First-principles data

Crystal & Symmetry & Case & measured & Theory & Remark & Result \\
\hline
Hg1 Li2 Se4 Si1 & Pmn2$_{1}$ & - & - & PBEsol & - & electron effective mass m* 0.19 m_e \\
3C-SiC & F-43m & Fe substituting for Si, 1 in 27 & - & r2SCAN & - & ΔE$_{sub}$ 3.73 eV \\
Heusler NbCo$_{2}$Ga & - & - & saturation moment per atom = 0.347 μB (at 4.2 or 5 K) & PBEsol & - & total magnetic moment per atom 0.50 μ_B/atom \\
B1 Cr2 Pt6(111) slab & Fm$\bar{3}$m & 9.2 Å film & - & MACE-MPA-0 (machine-learned potential) & - & γ$_{surf}$ 1.42 J/m² \\
Ag1 Sr5 Zn4(110) slab & P4/mmm & 10.7 Å film & - & N12 & doubtful: it includes the strain energy of another functional's geometry & γ$_{surf}$ 0.57 J/m² \\
ScIn3GaN5 & R3m & neutral N vacancy (next to 1 Ga and 3 In), 30-atom cell & - & HSE06 & doubtful & total spin moment m$_{s}$ of the cell 0.500 μB; highest spin magnetic moment among all atomic sites 0.047 μB \\
Mo1 V8(100) slab & I4/mmm & 4.5 Å film & - & SevenNet-0 (machine-learned potential) & - & γ$_{surf}$ 3.31 J/m² \\
NbMo6 & R-3 & (10-10) surface, 6.8 Å film & - & PBEsol & - & calculated band gap E$_{g}$ 0.00 eV \\
Ca1 F4 V1 & I4$_{1}$md & substitutional chlorine on the fluorine site (next to 1 Ca and 2 V), 1 in 16 & - & RS-DDH & - & calculated largest eigenvalue gap in the neighborhood of the Fermi level 5.465 eV; calculated HOMO-LUMO gap 5.465 eV; total spin moment m$_{s}$ of the cell 12 μB; highest spin magnetic moment among all atomic sites 2.482 μB \\
Al1 Hf4 P1 & P4/mcc & substitutional titanium on the hafnium site, 1 in 16 & - & PBEsol & - & ΔE$_{sub}$ 0.21 eV \\
Pt2 Si3 & P6$_{3}$/mmc & substitutional gallium on the silicon site (6-fold site), 1 in 24 & - & PET-OMAD-S (machine-learned potential) & - & ΔE$_{sub}$ -0.29 eV \\
Cu1 Ni2 W1 & P4/mmm & - & - & r2SCAN+rVV10 & - & density of electronic states g(E) within roughly 0.2 eV on either side of the Fermi level 0.524 states/eV per atom; average Fermi velocity 4.538 10⁵ m/s \\
Mg4YCu & Cmmm & Ca substituting for Mg (site 6 of 6), 1 in 32 & - & PBEsol & - & density of electronic states g(E) within roughly 0.4 eV on either side of the Fermi level 0.544 states/eV per atom \\
Fe4 Pd1 Pt2 & Cm & - & - & PBEsol+DMFT & - & largest paramagnetic-state d-shell local moment at long times 2.547 μB; largest equal-time local magnetic moment of any d shell 2.788 μB \\
Cu1 Ni1 Ti1 Zn1 & F$\bar{4}$3m & substitutional iron on the copper site, 1 in 8 & - & PBEsol & - & density of electronic states g(E) within roughly 0.4 eV on either side of the Fermi level 0.669 states/eV per atom \\
Zr7TaAu2C4As2 & Cm & far pair & - & WC & - & density of electronic states g(E) within roughly 0.4 eV on either side of the Fermi level 0.542 states/eV per atom \\